Simulation summary

## LaRh2IrGa4 (R-3m), 193Ir Mössbauer spectrum
r2SCAN meta-GGA results
QS(Ir): -0.57 mm/s
electric field gradient (EFG) V_zz at iridium nuclei: -3.71 ×10²¹ V/m²
asymmetry parameter η of the Ir EFG tensor: 0.00